Simulation summary

| formula | space group | system | method | remark | result |
|---|---|---|---|---|---|
| calcium cadmium zinc telluride (CaCd3ZnTe5) | R3m | - | PET-OMat-S (machine-learned potential) | - | formation energy -0.63 eV/atom |
| Sc3As2S | Immm | at 15 GPa | r2SCAN | - | density of states within about 0.2 eV of the Fermi level 0.251 states/eV per atom |
| intermetallic NbGa | Cmcm | - | HSE06 | - | volume 16.4 Å³/atom |
| Li2Be2PBi | P4mm | - | HSE06 | without LO-TO splitting | highest zone-center phonon frequency 539 cm-1 |